reaction Ru(C2H5)Cp(CO)2* → RuCp(CO)2* + C2H5* on Ru(0001) precovered with 3.1 C2H5 per nm², supercell area of 1.59 nm² by RPBE//rev-vdW-DF2 (remark: the barrier may be too high, as the path starts above the reactants' lowest state; any barrier to entering the layer is left out) => energy of the activated complex relative to the reactant in the gas phase 1.10 eV
tetragonal germanium dioxide, Au at the Ge position (AuGe), net magnetization 0 μB (q = +1), 1 μB (q = 0), metastable geometry for q = 0 by DD-r²SCAN => mass-weighted atomic displacement between the relaxed +1 and 0 charge states 1.41 amu^½ Å, peak atomic displacement for the +1/0 charge-state pair 0.15 Å
α-cristobalite SiO2(101) surface with 4.9 single silanol groups/nm², reaction OH* + EtOH → OEt* + H2O (surface group's replacement), cell area 1.63 nm² by rev-vdW-DF2//r²SCAN+rVV10 (remark: not checked against measurements) => activation energy Ea measured from the adsorbed state 1.40 eV, E(TS) − E(separated reactants) 0.57 eV, reverse energy barrier from the product state before desorption 1.36 eV
amorphous In-Ga oxide (In:Ga = 2:1), In atom (bonded to 5 O; 3.21 Å from the defect) at interstitial H (charge -1; as H on metal; nearest metals In at 1.9 Å, In at 1.9 Å, Ga at 2.3 Å, In at 3.2 Å and Ga at 3.3 Å) by r²SCAN (remark: such values missed their lab check, which had only other elements; a learned potential made the glass; usually not the lowest form at this charge) => indium-115 quadrupolar coupling C_Q 198 MHz, asymmetry parameter η of the electric field gradient tensor 0.24
GaEt3 adsorbed on aminated monoclinic HfO2(001), with 3.8 bridging NH2 and 3.8 bridging OH per nm², not dissociated, surface concentration 0.95E14 cm-2 by r²SCAN+rVV10 (remark: the surface is metastable, as it has a lower form) => surface distortion energy 0.16 eV, distortion energy of the adsorbate, E_dist,ads 0.51 eV, interaction energy between the deformed adsorbate and the deformed surface -1.93 eV, adsorption energy contribution from nonlocal vdW correlation -0.67 eV
Mo interstitial in hydrogenated amorphous silicon carbonitride (a-SiCN:H, 21 at.% H), average of the lowest-energy sites of the cells by DD-PBE0 on r²SCAN geometries (remark: not checked against measurements; the glass is a bond-switching model; the guest binds to a flaw of the glass in some cells) => trap level Et − Ev (+/3+) 0.88 eV, trap level Et − Ev (0/+) 1.22 eV
isolated W adatom on Ta(110) with 25% Au in the top layer by r²SCAN+rVV10 (remark: not checked against measurements; the added element's arrangement is assumed) => lowest hopping diffusion barrier 1.510 eV, barrier for replacement of a surface-layer atom by the adatom (exchange process) 1.077 eV
SiC (F-43m), P on C's site at the C core of the 90° Shockley partial, Burgers vector 1/6⟨112⟩, line along ⟨110⟩, glide plane (111), core structure: glide set, with the double-period reconstruction, one defect per 12.3 Å of line by dielectric-dependent r²SCAN hybrid on r²SCAN geometries (remark: the same calculation in r2SCAN missed its lab check in Si) => defect–dislocation binding energy for q = +1, positive for attraction 1.81 eV